Simulation summary

With r2SCAN+rVV10, we obtain for the reaction WF6 → WF5* + F* at a full inhibitor layer of bis(dimethylamino)dimethylsilane (bound by SiMe2(NMe2)2 → SiC4H12N* + C2H6N*; 1.1 per nm²) on pristine TiN(100) (1.78 nm² cell) (remark: not checked against measurements) a transition-state energy referenced to the reactants at infinite separation of -2.80 eV, an E_TS − E_IS, with the adsorbed state as initial state (IS) of 0.67 eV, an increase in TS energy caused by the inhibitor, relative to the uninhibited surface, each at its best site of 0.32 eV and a ΔE, separated reactants → adsorbed products of -4.66 eV.
With r2SCAN meta-GGA, we obtain for an O atom (bonded to 1 In, 1 Ga and 1 Zn at 1.82 to 2.08 Å) in amorphous InGaZnO_x (In/Ga/Zn molar ratio 1/1/2) (defect-free, quenched sample 1) (remark: such values missed their lab check; a learned potential made the glass) a ¹⁷O quadrupole coupling constant (C_Q) of 4.86 MHz and a quadrupole asymmetry parameter η of 0.74.